Crystal & Symmetry & System & Method & Remark & Result \\
\hline
HZO (HfZrO$_{4}$) & Pc, #7 & Hf-site Co, net spin 4 μB at charge +1 and 5 μB at charge 0, in a metastable form at charge +1 & HISS & the same atoms are lower as another defect; may be a broken-symmetry spin state; such values missed their lab check & E(q = +1, R$_{eq}$ of q = 0) − E(q = +1, R$_{eq}$ of q = +1) 1.13 eV; S (q = +1, from the q = 0 geometry) 34; effective vibrational energy ħΩ of the charge +1 state along the +1/0 configuration coordinate 28 meV; E(q = 0, R$_{eq}$ of q = +1) − E(q = 0, R$_{eq}$ of q = 0) 1.41 eV; S (q = 0, from the q = +1 geometry) 41; effective vibrational energy ħΩ of the charge 0 state along the +1/0 configuration coordinate 30 meV \\
monoclinic HfO2 & P21/c & Tc on Hf's site, net spin 1 μB at charge -2 and 0 μB at charge -3 & HSE06 & one charge is never the lowest (negative U); a lower electronic state was found; such values missed their lab check & E(q = -2, R$_{eq}$ of q = -3) − E(q = -2, R$_{eq}$ of q = -2) 1.44 eV; E(q = -3, R$_{eq}$ of q = -2) − E(q = -3, R$_{eq}$ of q = -3) 1.34 eV \\
wurtzite gallium nitride & P6$_{3}$mc, #186 & interstitial H, net spin 1 μB at charge 0 and 0 μB at charge -1 & HISS & one charge is never the lowest (negative U); such values missed their lab check & E(q = 0, R$_{eq}$ of q = -1) − E(q = 0, R$_{eq}$ of q = 0) 1.03 eV; S (q = 0, from the q = -1 geometry) 24; effective vibrational energy ħΩ of the charge 0 state along the 0/-1 configuration coordinate 39 meV; E(q = -1, R$_{eq}$ of q = 0) − E(q = -1, R$_{eq}$ of q = -1) 1.23 eV; S (q = -1, from the q = 0 geometry) 26; effective vibrational energy ħΩ of the charge -1 state along the 0/-1 configuration coordinate 45 meV \\
β-Si3N4 & P63/m & Se on N's site, on the N site with 3 Si neighbours at a mean 1.73 Å, net spin 1 μB at charge +2 and 0 μB at charge +1, in a metastable form at charge +1 & DD-r2SCAN & such values missed their lab check & E(q = +2, R$_{eq}$ of q = +1) − E(q = +2, R$_{eq}$ of q = +2) 0.75 eV; S (q = +2, from the q = +1 geometry) 11; effective vibrational energy ħΩ of the charge +2 state along the +2/+1 configuration coordinate 56 meV; E(q = +1, R$_{eq}$ of q = +2) − E(q = +1, R$_{eq}$ of q = +1) 0.87 eV; S (q = +1, from the q = +2 geometry) 13; effective vibrational energy ħΩ of the charge +1 state along the +2/+1 configuration coordinate 61 meV \\
diamond cubic silicon & Fd$\bar{3}$m, #227 & vacancy, net spin 0 μB at charge 0 and 1 μB at charge -1 & HISS & the spin is unsure; a lower electronic state was found; such values missed their lab check & E(q = 0, R$_{eq}$ of q = -1) − E(q = 0, R$_{eq}$ of q = 0) 0.20 eV; S (q = 0, from the q = -1 geometry) 14; effective vibrational energy ħΩ of the charge 0 state along the 0/-1 configuration coordinate 14 meV; E(q = -1, R$_{eq}$ of q = 0) − E(q = -1, R$_{eq}$ of q = -1) 0.26 eV; S (q = -1, from the q = 0 geometry) 16; effective vibrational energy ħΩ of the charge -1 state along the 0/-1 configuration coordinate 16 meV \\
4H-silicon carbide & - & interstitial Ti, net spin 3 μB at charge +1 and 2 μB at charge 0 & HSE06 & the spin is unsure; such values missed their lab check & E(q = +1, R$_{eq}$ of q = 0) − E(q = +1, R$_{eq}$ of q = +1) 0.28 eV; S (q = +1, from the q = 0 geometry) 4.4; effective vibrational energy ħΩ of the charge +1 state along the +1/0 configuration coordinate 54 meV; E(q = 0, R$_{eq}$ of q = +1) − E(q = 0, R$_{eq}$ of q = 0) 0.25 eV; S (q = 0, from the q = +1 geometry) 3.9; effective vibrational energy ħΩ of the charge 0 state along the +1/0 configuration coordinate 51 meV \\
InGaZnO4 & P2/m & interstitial H next to interstitial O, with its cations ordered, net spin 0 μB at charge +1 and 1 μB at charge 0, in a metastable form at charge +1 & DD-r2SCAN & a lower electronic state was found; one charge is never the lowest (negative U); such values missed their lab check & E(q = +1, R$_{eq}$ of q = 0) − E(q = +1, R$_{eq}$ of q = +1) 3.30 eV \\
α-quartz silica & P3$_{2}$21, #154 & O-site P, net spin 2 μB at charge +1 and 1 μB at charge 0 & r²SCAN & the spin is unsure; such values missed their lab check & E(q = +1, R$_{eq}$ of q = 0) − E(q = +1, R$_{eq}$ of q = +1) 1.11 eV; S (q = +1, from the q = 0 geometry) 29; effective vibrational energy ħΩ of the charge +1 state along the +1/0 configuration coordinate 30 meV; E(q = 0, R$_{eq}$ of q = +1) − E(q = 0, R$_{eq}$ of q = 0) 1.24 eV; S (q = 0, from the q = +1 geometry) 31; effective vibrational energy ħΩ of the charge 0 state along the +1/0 configuration coordinate 32 meV \\
corundum (aluminum oxide) & - & missing O atom, net spin 1 μB at charge -1 and 0 μB at charge -2 & HISS & one charge is never the lowest (negative U); such values missed their lab check & E(q = -1, R$_{eq}$ of q = -2) − E(q = -1, R$_{eq}$ of q = -1) 1.60 eV; S (q = -1, from the q = -2 geometry) 29; effective vibrational energy ħΩ of the charge -1 state along the -1/-2 configuration coordinate 48 meV; E(q = -2, R$_{eq}$ of q = -1) − E(q = -2, R$_{eq}$ of q = -2) 1.54 eV; S (q = -2, from the q = -1 geometry) 28; effective vibrational energy ħΩ of the charge -2 state along the -1/-2 configuration coordinate 47 meV \\
zinc-blende SiGe & - & Si-site Re, an ordered alloy, net spin 2 μB at charge +1 and 1 μB at charge 0 & r²SCAN & one charge would lose its carrier to a band; such values missed their lab check & E(q = +1, R$_{eq}$ of q = 0) − E(q = +1, R$_{eq}$ of q = +1) 0.04 eV; S (q = +1, from the q = 0 geometry) 1.7; effective vibrational energy ħΩ of the charge +1 state along the +1/0 configuration coordinate 24 meV; E(q = 0, R$_{eq}$ of q = +1) − E(q = 0, R$_{eq}$ of q = 0) 0.04 eV; S (q = 0, from the q = +1 geometry) 1.7; effective vibrational energy ħΩ of the charge 0 state along the +1/0 configuration coordinate 25 meV \\
monoclinic zirconium dioxide & - & Zr-site Li, net spin 1 μB at charge 0 and 0 μB at charge -1 & r²SCAN & from an extrapolated curve; such values missed their lab check & E(q = 0, R$_{eq}$ of q = -1) − E(q = 0, R$_{eq}$ of q = 0) 1.14 eV; S (q = 0, from the q = -1 geometry) 31 \\